First-principles data

orthorhombic NbMoHf2O8 (niobium molybdenum hafnium oxide) in C222 was studied in r²SCAN, where its volume equals 13.6 Å³/atom.